Simulation summary

With DFT (r2SCAN), we obtain for LaNiSiN (space group P4/nmm) a density of electronic states g(E) within roughly 0.2 eV on either side of the Fermi level of 0.465 states/eV per atom.
Calculations on the point defect Ru_Hf in rock-salt HfC (1/16 substitution) with DFT (PBEsol) yield a density of electronic states g(E) within roughly 0.4 eV on either side of the Fermi level of 0.297 states/eV per atom.
With r2SCAN+D3(BJ), we obtain for the neutral point defect Va_Mg (next to 1 S and 3 Se) in Zn4Mg3S2Se5 (space group R3m) (42 atoms per supercell) (remark: doubtful: the moment doesn't fit the electron count, so bands are partly filled on this k-mesh) a total spin moment m_s of the cell of 1.887 μ_B and a largest single-site spin moment (m_max) of 0.355 μ_B.
With DFT (r2SCAN), we obtain for the point defect Zn_Pt in PtLa4 (space group I4/m) (1/5 substitution) a lattice parameter a of 9.311 angstrom, a cell parameter along the c axis of 3.787 angstrom, an avg. dopant–NN distance (8 neighbors) of 3.217 angstrom and an atomic volume change ΔΩ/Ω_0 of -0.445 %.
Calculations on the (010) surface of Ba2Cu3O5 (space group Immm) (7.9 Å film) with r2SCAN+rVV10 yield a density of electronic states g(E) within roughly 0.2 eV on either side of the Fermi level of 0.451 states/eV per atom.
Calculations on P substituting for Se (site 1 of 4) in YSeF (space group P21/m) (6.25% P) with RS-DDH yield a total spin moment m_s of the cell of 1 μ_B and a largest single-site spin moment (m_max) of 0.312 μ_B.
With r2SCAN+D3(BJ)-ATM, we obtain for the (001) surface of Ti2Rh (space group I4/mmm) (19.4 Å film) a specific surface energy of 3.11 J m-2.
Calculations on the point defect Ga_Pt (next to 3 Cu and 9 Pt) in CuPd2Pt6 (space group P-6m2) (16.7% Ga-doped) with LDA (VWN) yield a density of electronic states g(E) within roughly 0.4 eV on either side of the Fermi level of 1.108 states/eV per atom.